H2O* → OH* + H* over Mo(110) carrying 1.1 PhMe/nm², cell cross-section 1.75 nm^2 by optB88-vdW//rev-vdW-DF2 (remark: not checked against measurements) → reaction energy (each species adsorbed separately) -1.44 eV
amorphous SiO2 with 4.1 OH per nm², reaction O-H* + O-Ti(OEt)3* → (O)2Ti(OEt)2* + EtOH (later ligand exchange; following O-H* + Ti(OEt)4 → O-Ti(OEt)3* + EtOH; the grafted Ti is bonded to one O of the surface), 1.45 nm² cell by r2SCAN+rVV10 (remark: not checked against measurements; one patch of a glass that a learned potential made) → reaction energy (to the separated products, at the best site found) 0.83 eV
F-terminated Ge(110) with one F per top-layer Ge atom, etch step (*Ge)(*GeF)GeF2 + F(g) → (*GeF)GeF3 + *Ge• (F• breaking the Ge-Ge back bond; once the site has reacted with 1 F2), 1.36 nm^2 surface supercell by rev-vdW-DF2//r2SCAN+rVV10 (remark: not checked against measurements) → reaction energy (from the separated reactants to the product) -3.67 eV, reaction energy (from the separated reactants to the product, at the best site found) -3.89 eV
reaction Hf(MeCp)2(NH2)* → Hf(MeCp)(NH2)* + (MeCp)* on Hf/N-terminated HfN(100) by RPBE//rev-vdW-DF2 (remark: this method puts whole depositions too far uphill) → reaction energy (each species adsorbed separately) -0.74 eV
amorphous Ta2O5, reaction Ta-O + HBr → Ta-Br + H-O of one molecule with one Ta-O bond, at one 1.9 Å bond picked as typical, with the attacked Ta bonded to 6 O, and the leaving O to 3 Ta at angles of 125° and 140° to the bond by r2SCAN on r2SCAN+rVV10 geometries (remark: the same calculation in r2SCAN+rVV10 missed its lab check on reaction energies; a learned potential made the glass; other bonds change too; the search is unsure in glasses with a metal; the molecule splits at another bond first; the attacked bond doesn't fully break) → reaction energy (from the free gas and the empty glass, negative if favourable) 2.75 eV
the reaction AlH(CH3)2* → AlH(CH3)* + CH3* on Al/Sc-terminated Al3Sc(111) precovered with 4.3 N(CH3)2 per nm², 1.16 nm² cell by optB88-vdW//rev-vdW-DF2 (remark: this method puts whole depositions too far uphill; the layer rearranges into a higher form than its reference, and a lower one may exist) → reaction energy (each species adsorbed separately) -0.04 eV
H-terminated Si(111) with one H per top-layer Si atom, etch step (*Si)3Si(OH) + OH(g) → Si-O-Si, with the radical bridging the two atoms whose bond has parted (OH• breaking the Si-Si back bond), 1.15 nm^2 surface supercell by rev-vdW-DF2//r2SCAN+rVV10 (remark: not checked against measurements; its electronic state is in doubt) → reaction energy (from the separated reactants to the product) -2.11 eV
Si32P4O74 model of phosphosilicate glass with one phosphorus atom per eight silicon atoms, reaction P-O + HBr → P-Br + H-O of one molecule with one P-O bond, one 1.58 Å target bond screened for a low TS and a low product, attacked P coordinated by 4 O, leaving O coordinated by 1 P and 1 Si at 143° to the bond by rev-vdW-DF2 on r2SCAN+rVV10 geometries (remark: the same calculation in r2SCAN+rVV10 missed its lab check on reaction energies; the glass is a bond-switching model) → reaction energy (from the free gas and the empty glass, negative if favourable) -0.16 eV